First-principles data

Within r2SCAN+rVV10, the etch step (*N)(*O)2SiF + H2O(g) → (*O)2SiF(OH) + *NH (H2O breaking the Si-N back bond) on amorphous Si2N2O surface with 1.7 NH2/nm², 3.4 OH/nm² and 3.4 NH/nm² (at the Si that starts bonded to F at 1.59, O at 1.62, O at 1.62 and N at 1.70 Å, whose 1.70 Å bond breaks, 1.18 nm² cell) (remark: one patch of a glass that a learned potential made; one site of one small amorphous model; the surface is metastable, as it has a lower form) is found to have a highest occupied level of the slab (before the step, relative to vacuum) of -6.01 eV and a lowest unoccupied level of the slab (before the step, relative to vacuum) of -1.52 eV.
Dissolved W in ScAl [Pm-3m] (rich limits set by the pure elements or spontaneous vacancies, ignoring other compounds) was studied in r2SCAN (remark: this method missed its lab check; this route is in doubt), where its equilibrium activation energy of diffusion by Sc vacancies, from its most stable site (Sc-rich) equals 5.36 eV, its equilibrium activation energy of diffusion by Al vacancies, from its most stable site (Sc-rich) equals 3.56 eV, its equilibrium activation energy of diffusion by Sc vacancies, from its most stable site (Al-rich) equals 2.41 eV and its equilibrium activation energy of diffusion by Al vacancies, from its most stable site (Al-rich) equals 4.54 eV.
A complex of F incorporated on the O sublattice and F incorporated on the O sublattice (F_O–F_O) in Hf1 O4 Zr1 [Pc] (polar orthorhombic phase, Hf and Zr in alternate (001) planes, charge +1, spin 1/2, on the O site with 1 Hf and 2 Zr at a mean 2.11 Å and the O site with 2 Hf and 1 Zr at a mean 2.11 Å, about C1 symmetry, nucleus: O with 2 Zr at 2.13 to 2.14 Å and 2 Hf at 2.13 to 2.28 Å, 2.13 Å from the atom with the most spin) was studied in HSE06 (remark: this charge is never the stable one), where its isotropic ¹⁷O hyperfine coupling a equals -1.77 MHz, its axial ¹⁷O hyperfine coupling b (A∥ = a + 2b) equals -6.18 MHz, its quadrupole coupling eQVzz/h of ¹⁷O equals 1.10 MHz, its field-gradient asymmetry η equals 0.68, its net spin on the atom (in its Voronoi cell) equals 0.067 electrons and its net p spin on the atom (in its PAW sphere) equals 0.017 electrons.
the surface reaction CH3N(CH)CH_ads → CH3NCH_ads + CH_ads at the Al/Ru-terminated (110) surface of RuAl was studied in harmonic transition-state theory on optB88-vdW//rev-vdW-DF2 (remark: the same calculation in rev-vdW-DF2 missed its lab check on barriers), where its log10 of the forward rate constant in s⁻¹ (200 °C) equals 7.8, its log10 of the forward rate constant in s⁻¹ (300 °C) equals 8.7, its log10 of the forward rate constant in s⁻¹ (400 °C) equals 9.4 and its log10 of the backward rate constant in s⁻¹ (300 °C, per site at unit coverages) equals -1.4.
A complex of As incorporated on the N sublattice and As incorporated on the N sublattice (As_N–As_N) in wurtzite GaN (charge +1, spin 1/2, about Cs symmetry, nucleus: Ga with 3 N at 1.92 Å and 1 As at 2.34 Å, 2.34 Å from the atom with the most spin, mean of 2 alike) was studied in DD-PBE0 on HSE06 geometries, where its quadrupole coupling eQVzz/h of ⁶⁹Ga equals 27.6 MHz and its net spin on the atom (in its Voronoi cell) equals 0.068 electrons.
Within r2SCAN+rVV10, a shorted FeCAP made of (001)-oriented Pca21 Hf0.5Zr0.5O2 and (100)-oriented, oxygen-terminated IrO2 electrodes (8 cation planes thick, ordered alloy, rutile IrO2 strained to fit the film, abrupt single-domain model, polarization counted from cubic fluorite, with 1 O removed for each outermost cation at its top interface, polarized away from the top interface, planes counted from the interface that the polarization points away from) (remark: not checked against measurements; an electrode reconstructed) is found to have a mean cation Bader charge in cation plane 1 of 2.53 e, a mean cation Bader charge in cation plane 2 of 2.67 e, a mean cation Bader charge in cation plane 3 of 2.67 e, a mean cation Bader charge in cation plane 4 of 2.67 e, a mean cation Bader charge in cation plane 5 of 2.67 e and a mean cation Bader charge in cation plane 6 of 2.67 e.
Within PBE0-D4//rev-vdW-DF2, solid Cr(C11H10)(CO)3 (C11H10 has SMILES C1=CC2CC1c1ccccc12) (molecular crystal, space group Pna21, 4 formula units per primitive cell) (remark: the same calculation in rev-vdW-DF2 missed its lab check on differences between like compounds; melting and decomposition are ignored; this method overstates metal-organics' vapor pressures, on average over tenfold) is found to have a log10 of the vapor pressure in Pa (25 °C) of -1.9, a log10 of the vapor pressure in Pa (75 °C) of 0.7, a log10 of the vapor pressure in Pa (125 °C) of 2.6, a log10 of the vapor pressure in Pa (175 °C) of 4.1 and a sublimation temperature at a vapor pressure of 1 Torr of 384 K.
a free-standing (-111) film of 6 cation layers cut from monoclinic (P21/c) ZrO2 (bare, doped with 1 Sn for Zr per 44 Å² cell, dopants in the middle layers) was studied in r2SCAN+rVV10 (remark: not checked against measurements), where its solution energy (taking up rutile SnO2 and giving off monoclinic ZrO2) equals 0.534 eV per Sn and its magnitude of the change on doping in the vacuum-level step equals 0.01 eV.
Within HSE06, a complex of In incorporated on the Ga sublattice and S incorporated on the O sublattice (In_Ga–S_O) in β-Ga2O3 [C2/m] (charge +1, spin 1/2, on the O site with 3 Ga at a mean 1.91 Å and the Ga site with 6 O at a mean 2.00 Å, about C1 symmetry, nucleus: In with 5 O at 2.06 to 2.18 Å and 1 S at 2.53 Å, part of the defect, 2.53 Å from the atom with the most spin) (remark: this charge is never the stable one) is found to have a quadrupole coupling eQVzz/h of ¹¹⁵In of 115 MHz, a field-gradient asymmetry η of 0.45, a net spin on the atom (in its Voronoi cell) of 0.040 electrons, a net s spin on the atom (in its PAW sphere) of 0.003 electrons, a net p spin on the atom (in its PAW sphere) of 0.013 electrons and a net d spin on the atom (in its PAW sphere) of 0.014 electrons.
A Si atom (in C3H9OSi; bonded to H, O and C, and to O of the surface) of the adsorbed product of the step O-H* + SiHMe(OEt)2 → O-SiHMe(OEt)* + EtOH on amorphous SiO2 with 4.1 OH per nm² (coverage 0.69 per nm²) was studied in r2SCAN ΔSCF on r2SCAN+rVV10 geometries (remark: not checked against measurements; one small patch, and a learned potential made the glass; the surface is metastable, as it has a lower form; the product may have lower forms), where its core-level Si 2p3/2 binding-energy shift (relative to Si bonded to H, 2 O and C in gaseous SiHMe(OEt)2) equals 0.54 eV, its initial-state part of the Si 2p3/2 shift (relative to Si bonded to H, 2 O and C in gaseous SiHMe(OEt)2) equals 1.09 eV and its final-state (screening) part of the Si 2p3/2 shift (relative to Si bonded to H, 2 O and C in gaseous SiHMe(OEt)2) equals -0.55 eV.
a 2-atom Ni cluster on the clean TiSi2 (C54) (001) surface (lowest form found, including any reaction with the surface) was studied in r2SCAN+rVV10 (remark: this method missed its lab check; it reacts with the surface, and a lower structure may well be missing; the thin slab distorts; the surface is metastable, as it has a lower form), where its energy per atom relative to the bulk metal equals -0.82 eV and its binding energy per atom against free atoms (positive if bound) equals 5.67 eV.
Within ωB97M-V without VV10//ωB97X-D3(BJ), gaseous Sb(NEtMe)2(OH) (name: bis(ethylmethylamido)(hydroxo)antimony) (remark: not checked against measurements) is found to have a mean static electronic polarizability of 20.7 Å³.
The reaction Sn(HCOO)2* + F* + HCOOH(g) → Sn(HCOO)3* + HF(g) at a top Sn atom (originally bonded to 6 F) on SnF4(001) surface (1.65 nm² cell) was studied in r2SCAN+rVV10 (remark: not checked against measurements), where its reaction energy of the ligand's uptake equals 0.06 eV.
Within DD-r2SCAN, Ga on Si's site next to vanadium (V, which isn't a vacancy) on Si's site in 4H-SiC [P63mc] (in its lowest form at each charge) (remark: the pair may not be bound; not checked against measurements) is found to have a lowest principal value of the elastic dipole (positive if it expands the crystal) (charge -2, Fermi level at the valence band top) of 14.9 eV, a middle principal value of the elastic dipole (positive if it expands the crystal) (charge -2, Fermi level at the valence band top) of 15.3 eV and a highest principal value of the elastic dipole (positive if it expands the crystal) (charge -2, Fermi level at the valence band top) of 18.6 eV.
Within RPBE, sigma-9 (114)[1-10] symmetric tilt grain boundary in bcc Mo containing Sb (one solute atom per 0.84 nm²) (remark: only its sign in r2SCAN was checked against measurements) is found to have a Rice-Wang change in the work of separation per solute atom (negative if embrittling) (solute at its most stable site on either fracture surface) of -2.31 eV.
Within rev-vdW-DF2//r2SCAN+rVV10, the reaction N-Ta(NtBu)(NEt2)2* + NH3 + NH3 → N-Ta(NtBu)(NH2)(NEt2)* + HNEt2 + NH3 (co-reactant's ligand exchange; following N-H* + Ta(NtBu)(NEt2)3 → N-Ta(NtBu)(NEt2)2* + HNEt2; the grafted Ta is bonded to one NH of the surface) on (0001) face of β-Si3N4 bearing 6.0 NH2 and 6.0 NH per 100 Å² (1.50 nm² cell) (remark: r2SCAN+rVV10 missed its lab check on barriers) is found to have an activation barrier (from the adsorbed state) of 1.22 eV, a transition-state energy (relative to the separated reactants) of 0.43 eV and a reverse barrier (from the adsorbed products) of 0.56 eV.
An O atom (neighbours Ga at 1.78 Å (which has 4 O), Zn at 1.89 Å (4 O), Zn at 1.94 Å (4 O); H at 2.30 Å; 2.3 Å from the defect) at interstitial H (charge -1; as H on metal; nearest metals Zn at 1.6 Å, Zn at 1.8 Å, Zn at 2.6 Å, Ga at 2.9 Å and Ga at 3.4 Å) in amorphous phase of In-Ga-Zn-O with 1:3:6 cation stoichiometry was studied in HSE06 ΔSCF on r2SCAN geometries (remark: not checked against measurements; a learned potential made the glass; usually not the lowest form at this charge; includes a lasting rearrangement of the glass; without the cell's charged background, about 0.2 eV higher per unit of positive charge), where its core-level O 1s binding-energy shift (relative to its element's mean in the defect-free film) equals -0.62 eV.
Within rev-vdW-DF2, the reaction Ir(CH2CHCH2)(CO)3* → Ir(CH2CHCH2)(CO)2* + CO* on Ir(100) (remark: this method missed its lab check; it probably has a faster way to split) is found to have an activation barrier from the adsorbed reactant of 0.08 eV and an energy of the transition state relative to the gas-phase reactant of -5.03 eV.
Within r2SCAN+rVV10, one triplet O2 molecule in amorphous-phase HfAl2O5 (at one cell's bottleneck, in a ring of 4 Al, 1 Hf and 5 O atoms, centred 1.74 Å from the nearest atom of the undisturbed glass, closest contact O to O 2.27 Å) (remark: not checked against measurements; a learned potential made the glass; the search can miss sites where the gas takes an electron or reacts; for the intact gas, which may also react with the glass) is found to have a barrier to permeation (highest point of the easiest path through the glass, relative to the free gas) of 3.11 eV, a barrier to diffusion (highest point of the easiest path through the glass, relative to the lowest site) of 1.76 eV and a zero-point correction to the barrier to permeation of 0.07 eV.
Within transition-state theory with Eckart tunneling on PBE0-D3(BJ)//ωB97X-D3(BJ), the gas-phase protolysis PtF6 + HI → PtF5I + HF (remark: the same calculation in ωB97M-V missed its lab check on rates; in ωB97M-V at 300 °C it's limited by collisions, so only an upper bound; one step's saddle wasn't found in DFT; overstated, as the saddle lies below the reactants; strong spin-orbit coupling is left out) is found to have a log10 of the rate constant in cm³ molecule⁻¹ s⁻¹ (100 °C, high-pressure limit) of -9.6, a log10 of the rate constant in cm³ molecule⁻¹ s⁻¹ (200 °C, high-pressure limit) of -9.6, a log10 of the rate constant in cm³ molecule⁻¹ s⁻¹ (300 °C, high-pressure limit) of -9.5 and a log10 of the rate constant in cm³ molecule⁻¹ s⁻¹ (400 °C, high-pressure limit) of -9.5.
A Ga atom (bonded to 4 N at 1.94 to 1.97 Å; 3.6 Å from the defect's centre; 4.0 Å into the GaN from the interface at the N face (000-1) of GaN) at interstitial H (charge +1; 5.2 Å into the GaN from the interface at the N face (000-1) of GaN) in a stack of Si3N4 on the polar faces of GaN was studied in PBEsol ΔSCF on HSE06 geometries (remark: atoms' shifts narrowly missed their lab check; one small model of the interface), where its core-level Ga 2p binding-energy shift (relative to the same atom without the defect) equals 0.37 eV, its initial-state part of the Ga 2p shift (relative to the same atom without the defect) equals 0.36 eV and its final-state (screening) part of the Ga 2p shift (relative to the same atom without the defect) equals 0.01 eV.
Pt_i at the 30° Shockley partial in Si [Fd-3m] (Burgers vector 1/6⟨112⟩, line along ⟨110⟩, glide plane (111), core structure: glide set, with its core atoms paired along the line, one defect per 15.4 Å of line) was studied in HSE06 on r2SCAN geometries (remark: the same calculation in r2SCAN missed its lab check), where its binding energy to the dislocation (positive if they attract, charge 0) equals 1.22 eV.
the reaction MoH2Cp2* → MoH2(cyclo[CCHCHCHCH])(Cp)* + H* on Si-terminated tetragonal MoSi2(112) precovered with 6.1 Cl per nm² (1.65 nm² cell) was studied in harmonic transition-state theory on rev-vdW-DF2 (remark: this method missed its lab check on clean surfaces' barriers; the surface itself rearranges; the layer rearranges into a higher form than its reference, and a lower one may exist; the search may have missed a lower arrangement of the layer; may include a further rebuilding of the surface; may be too fast, as any rise to the separated fragments isn't counted), where its log10 of the reaction probability per collision from the gas (300 °C, if the layer doesn't block it) equals -12.3.
Within r2SCAN, interstitial H in the Si3N4/Si(111) interface region (4.1 Å into the Si from interface 2, bonded to 2 Si at charge +1, bonded to 1 Si at charge -1, Fermi level at the VBM of Si, against H2 molecules) (remark: one site in one model; not checked against measurements) is found to have a formation energy (charge +1) of 0.85 eV and a formation energy (charge 0) of 1.40 eV.
nitrogen on the oxygen site near the interface of a-SiO2 on a-InGaZnO4 (3.0 Å into the amorphous InGaZnO4 from interface 1) was studied in HSE06 (remark: one site in one model; the glass itself may hold the carrier; includes a wider rearrangement of the stack; an unsure charge correction; its depth differs with its charge; this method missed its lab check), where its transition level above valence band of amorphous InGaZnO4 (+7/+5) equals 0.46 eV.
Within r2SCAN, an O atom (bonded to 1 In and 3 Zn; to 1 In and 2 Zn without the defect; 3.31 Å from the defect) at interstitial H (charge -1; as a hydroxyl; nearest metals Zn at 2.5 Å, Zn at 2.6 Å, Zn at 2.7 Å, Zn at 2.7 Å and Zn at 2.8 Å) in amorphous In-Zn-O with In:Zn = 1:3 (remark: not checked against measurements; a learned potential made the glass; it may ionize in a larger cell; metals trap two of the electrons, and in HSE06 such forms are almost never as stable as charge +1; includes a lasting rearrangement of the glass; without the cell's charged background, about 0.2 eV higher per unit of positive charge; with the core hole its sign may differ) is found to have an initial-state O 1s binding-energy shift (relative to its element's mean in the defect-free film) of -0.04 eV and an initial-state O 1s binding-energy shift (relative to the same atom without the defect) of 0.19 eV.
An O atom (neighbours Ga at 1.81 Å (which has 4 O), Ga at 1.86 Å (5 O), In at 2.38 Å (6 O)) in amorphous In-Ga-Zn oxide (In:Ga:Zn = 1:4:1) (defect-free, quenched sample 8, 1 eV broadening, energy scale calibrated to ZnO's measured peak) was studied in LAK with a full core hole on r2SCAN geometries (remark: not checked against measurements; a learned potential made the glass), where its peak cross-section of the O K-edge absorption (the only peak) equals 1.26 Mb.
Within HSE06 on r2SCAN+rVV10 geometries, Ruddlesden-Popper Sr5Ti4O13 with 2 Ca for Sr in 2 formula units (lowest arrangement found, stress-free, space group Cc) (remark: not checked against measurements) is found to have a calculated band gap of 3.36 eV.
nitrogen on the oxygen site near the interface of a-HfO2 on a-InGa3Zn2O8 (1.5 Å into the amorphous InGa3Zn2O8 from interface 1, at a site bonded to 2 Ga + 1 Hf) was studied in HSE06 (remark: one site in one model; this method missed its lab check), where its isotropic N-14 hyperfine coupling of the atom with the most spin (charge state 0) equals 25.4 MHz.
Within PBEsol on HSE06 geometries, Mg on Al's site next to S on N's site in wurtzite AlN [P63mc] (charge +1, spin 1/2, about Cs symmetry, nucleus: Mg with 4 N at 1.97 to 2.41 Å and 1 S at 2.35 Å, part of the defect, 2.12 Å from the atom with the most spin) (remark: the isotropic part lacks core polarization) is found to have an isotropic ²⁵Mg hyperfine coupling a of 1.57 MHz and an axial ²⁵Mg hyperfine coupling b (A∥ = a + 2b) of -1.35 MHz.
Hf incorporated on the Ga sublattice (Hf_Ga) in Al3 Ga1 P4 [P-43m] (an ordered alloy) was studied in r2SCAN with HSE06 band edges + a polaron self-interaction correction (remark: this method missed its lab check on levels), where its zero phonon line (hole capture at charge 0) equals 1.86 eV, its relaxation energy (hole capture at charge 0) equals 0.11 eV and its emission width at 300 K (hole capture at charge 0) equals 0.17 eV.
Within r2SCAN+rVV10, a Si dangling bond (backed by three Si, a centre of the Pb family) near the interface of HfO2 on SiO2 on Si(110) (0.6 Å into the Si from interface 4, the lower (110) face of Si against SiO2, total charge 0, reaction: Si• + H2 → Si-H + H) (remark: one path at one site in one model; the released atom ends up bonded, not free; the same calculation in HSE06 missed its lab check) is found to have an energy of the initial state relative to the neutral dangling bond alone and H2 in the gas of -0.07 eV, an energy of the transition state relative to the neutral dangling bond alone and H2 in the gas of 0.81 eV and an energy of the final state relative to the neutral dangling bond alone and H2 in the gas of -0.03 eV.